| Formula | Space group | Case | Functional | Remark | Result |
|---|---|---|---|---|---|
| Si–O bond cleavage in the silicon oxynitride cluster model Si(NH2)(OH)2-OSiH3 by H3PO4 in aqueous solution | - | explicit solvation by 3 further H2O, 1 mol dm⁻³ etchant, by an associative mechanism | LC-ωPBE-D3(BJ)/SMD//B3LYP-D4 | this method missed its lab check; no saddle was found, so a constrained structure stands in for it | Gibbs energy of the first transition state relative to the separated reactants (Si-O forms, 25 °C) 6.3 kJ/mol |
| an adlayer of atomic F on Rh(211) | - | 1.07 nm² cell | RPBE//rev-vdW-DF2 | - | mean formation energy per adsorbate (16.9 per nm², against F2(g)) -1.90 eV |
| a-In-Ga-O (cation ratio In:Ga = 3:1) | - | In atom (bonded to 5 O; to 6 O without the defect; 3.80 Å from the defect) at an O vacancy holding two H (charge +2; as one H on metal and a hydroxyl; the missing O was bonded to 1 In and 2 Ga; nearest metals In at 1.8 Å, Ga at 1.8 Å, Ga at 2.7 Å, Ga at 2.9 Å and Ga at 3.5 Å) | r2SCAN | not checked against measurements; a learned potential made the glass; without the cell's charged background, about 0.2 eV higher per unit of positive charge; with the core hole its sign may differ | initial-state In 1s binding-energy shift (relative to its element's mean in the defect-free film) -0.35 eV; initial-state In 1s binding-energy shift (relative to the same atom without the defect) -0.03 eV |
| gaseous ZnEt(NMe2) | - | name: (dimethylamido)(ethyl)zinc | binary-encounter-Bethe (BEB) theory on Hartree-Fock orbitals with an ωB97M-V threshold | not checked against measurements | total electron-impact ionization cross section at 50 eV 15.5 Å²; total electron-impact ionization cross section at 70 eV 16.5 Å²; total electron-impact ionization cross section at 100 eV 16.2 Å²; total electron-impact ionization cross section at 200 eV 13.2 Å²; total electron-impact ionization cross section at 500 eV 8.04 Å²; total electron-impact ionization cross section at 1000 eV 4.99 Å² |
| Mo | Im-3m | free-standing 1.78 nm thick (110) film, 8 atomic planes, ordered array of 7.1 H adatoms per nm² on the upper surface, at 300 K, current flow in the [001] direction | r2SCAN | not checked against measurements | ballistic conductance per width 26.9 G₀/nm; ballistic conductance per cross-sectional area 1.17 ×10¹⁵ S/m²; ratio to the bulk's ballistic conductance per area 0.949; ratio to the bulk's conductivity (at the same constant relaxation time) 0.735; ratio to the clean film's ballistic conductance (along the same crystal direction) 0.871 |
| Hf(NEtMe)4 adsorbed on TiN(111), with a full layer of O in the places of the next N, and H on one O in three | - | coverage 0.62 per nm², intact | rev-vdW-DF2 | not checked against measurements; an idealized termination; at best metastable, as a reacted form is lower in r2SCAN+rVV10 | adsorption energy (negative if bound) -0.95 eV |
| the gas-phase reaction ZnMe(NEtMe) → ZnHMe + MeN=CHMe | - | - | PBE0-D3(BJ) | not checked against measurements | activation enthalpy at 298 K (one step) 164.4 kJ/mol; activation entropy at 298 K and 1 bar (one step) 0 J/(mol K) |
| gas-phase dissociation Nb(NtBu)H → Nb(NtBu) + H | - | - | CCSD(T)//ωB97X-D3(BJ) | not checked against measurements; some of this molecule's thresholds have a large triples correction | bond dissociation energy at 0 K 2.85 eV |
| AlMe2Cl adsorbed on Si(111), with one H on each top Si atom | - | coverage 0.87 per nm², intact | rev-vdW-DF2//r2SCAN+rVV10 | not checked against measurements | adsorption energy (against half a free [AlMe2Cl]2 molecule) 0.18 eV |
| a-Al2O3 with an OH site density of 7.2 sites/nm² | - | reaction O-H* + SiMe2(tBu)(NMe2) → O-SiMe2(tBu)* + HNMe2 (SiMe2(tBu)(NMe2) = (tert-butyl)(dimethylamino)dimethylsilane), lateral cell area: 1.11 nm² | HSE06-D3(BJ)//r2SCAN+rVV10 | not checked against measurements; one patch of a glass that a learned potential made; the slab has a lower form | reaction energy (from the separated reactants to the adsorbed products) -1.54 eV; reaction energy (from the separated reactants to the separated products) -1.11 eV; desorption energy of the gaseous product 0.43 eV |
| gaseous RhOCl | - | name: chlorooxorhodium | B2GP-PLYP-D3(BJ)//ωB97X-D3(BJ) | - | electronic energy of the quintet relative to the triplet 0.72 eV |
| gaseous Mg(C5Me5)2 | - | - | PBE0-D3(BJ) | - | dipole moment 0.01 D; HOMO energy -5.42 eV; theoretical HOMO-LUMO gap 4.94 eV; zero-point energy 1163.3 kJ/mol; standard entropy at 298 K 705 J/(mol K); harmonic wavenumber of the strongest infrared band 3031 cm-1 |
| reaction Co(acac)2(g) + Al(CH3)3(g) → CoAl(s) + 9/5 CH2CCHCCH(g) + 4 CO(g) + 79/10 H2(g) | - | acac: acetylacetonate | r2SCAN+rVV10//rev-vdW-DF2 | this method missed its lab check, putting depositions too far uphill | electronic reaction energy 15.26 eV; reaction free energy with each gas at 1 bar (200 °C) 5.66 eV; reaction free energy with each gas at 1 bar (300 °C) 4.06 eV; reaction free energy with each gas at 1 bar (400 °C) 2.44 eV |
| Al7BN8 | Cm | Mo on Al's site, an ordered alloy, on the 4b site with 4 N neighbours at a mean 1.90 Å | HSE06 | - | distance from the Mo atom to its nearest neighbour, N (charge 0) 1.99 Å; displacement of the Mo atom from the lattice site (charge 0) 0.22 Å; distance from the Mo atom to its nearest neighbour, N (charge -1) 2.03 Å; displacement of the Mo atom from the lattice site (charge -1) 0.29 Å; distance from the Mo atom to its nearest neighbour, N (charge -2) 2.09 Å; displacement of the Mo atom from the lattice site (charge -2) 0.33 Å |
| freestanding Hf0.5Zr0.5O2 membrane with (100) faces and 6 cation layers, derived from the polar oIII polymorph (Pca2_1) | - | polar axis c, Hf and Zr in alternate planes, 1×2 cell, bare, doped with 1 Ti for Hf per 51 Å² cell, dopants in the outermost cation layer at the face with the lower vacuum level before doping | r2SCAN on r2SCAN+rVV10 geometries | not checked against measurements | solution energy (taking up rutile TiO2 and giving off monoclinic HfO2) -0.647 eV per Ti; change on doping in the vacuum-level step (face with the higher vacuum level before doping minus face with the lower vacuum level before doping) -0.85 eV |
| gas-phase reaction InMe(OMe)2 → InMe(OMe) + OMe | - | - | a collision-limit estimate on r2SCAN-D4//PBE0-D3(BJ) | not checked against measurements | log10 of an upper bound on the high-pressure rate constant in s⁻¹ (200 °C) -11.3; log10 of an upper bound on the high-pressure rate constant in s⁻¹ (300 °C) -6.1; log10 of an upper bound on the high-pressure rate constant in s⁻¹ (400 °C) -2.4 |
| substrate-free Hf0.5Zr0.5O2 film 6 cation layers thick, cut parallel to the (010) plane of the monoclinic P21/c crystal | - | interleaved Hf and Zr planes, each face modified by 2 replacement(s) of one O with 2 F per 27 Å² cell | HSE06 on r2SCAN+rVV10 geometries | not checked against measurements; the k-mesh can miss a band edge | electron affinity (from the bulk band edge, mean of both faces) 4.54 eV |
| lutetium and tantalum co-doped tetragonal-phase ZrO2 (P42/nmc), at 3.12% and 3.12% of cation sites, respectively | - | zero pressure, one Zr30LuTaO64 SQS | r2SCAN+rVV10 | - | effective coordination number of O 3.3; mean bond length of O 2.150 Å |
| gas-phase ion-pair formation e⁻ + MoCp(CO)(NO) → MoCp(CO)⁺ + NO⁻ + e⁻ | - | - | B2GP-PLYP-D3(BJ)//ωB97X-D3(BJ) | not checked against measurements | thermochemical threshold energy at 0 K 10.32 eV |
| La-doped ferroelectric ZrO2 (Pca21, 6.25% cation substitution, 1.56% of O sites vacant for charge compensation) with dopants filling adjacent (001) cation planes one after another | - | Zr30La2O63 supercell, zero stress | r2SCAN | not checked against measurements | mean optical permittivity 4.99 |
| a-InGaZnO (In:Ga:Zn = 1:1:2) | - | O atom (bonded to 2 In, 1 Ga and 1 Zn at 1.93 to 2.30 Å), no defects, quench #5 | r2SCAN with semicore states | such values missed their lab check; a learned potential made the glass | quadrupole coupling C_Q of ¹⁷O -2.17 MHz |
| a-Si3N4 with 4.3 NH2/nm² and 4.3 NH/nm² | - | reaction N-H* + HfCp2Cl2 → N-Hf(C5H5)2Cl* + HCl (HfCp2Cl2 = dichlorobis(cyclopentadienyl)hafnium) at a full inhibitor layer of acetylacetone (enol) (bound by Hacac + NH2* → C5H7O2* + NH3; 3.4 per nm²), lateral cell area: 1.16 nm² | r2SCAN+rVV10 | not checked against measurements; from a constrained structure, not a true saddle; its edge-sharing tetrahedra may be unusually reactive; one patch of a glass that a learned potential made; the slab has a lower form | transition-state energy (relative to the separated reactants) 8.27 eV; activation barrier (from the adsorbed state) 9.00 eV; shift of the transition-state energy by the inhibitor (inhibited less uninhibited surface, each at its best site) 8.28 eV |
| a-InGaZnO4 at a low density of 5.24 g/cm³ | - | O atom (bonded to 2 In and 1 Zn; 2.01 Å from the defect) at an O vacancy holding one H (charge +1; as H on metal; the missing O was bonded to 2 In, 1 Ga and 1 Zn; nearest metals Ga at 1.8 Å, Zn at 2.0 Å, In at 2.5 Å, In at 3.1 Å and In at 3.7 Å) | HSE06 on r2SCAN geometries | such values missed their lab check; a learned potential made the glass | quadrupole coupling C_Q of ¹⁷O 5.46 MHz |
| C6H6 on Si-terminated t-WSi2(112) | - | simulation cell of 1.66 nm² in the surface plane | rev-vdW-DF2 | at best metastable in rev-vdW-DF2; a forced packing, past saturation | work function (4.8 per nm²) 3.79 eV; mean Bader charge per adsorbate (4.8 per nm²) -1.22 e |